Computed values

## a-HfO₂ (6.7 OH/nm²), reaction HfCl4 → HfCl3* + Cl* at a full inhibitor layer of benzoic acid (bound by PhCOOH + OH* → C7H5O2* + H2O; 5.0 per nm²), less one molecule per cell,, supercell area of 1.19 nm²
r2SCAN+rVV10 results
remark: not checked against measurements; one patch of a glass that a learned potential made; the top may be a constrained point on the way into the layer
ΔE‡ relative to the separated reactants: 0.17 eV
E_TS(inhibited) − E_TS(uninhibited), each at its best site: 2.45 eV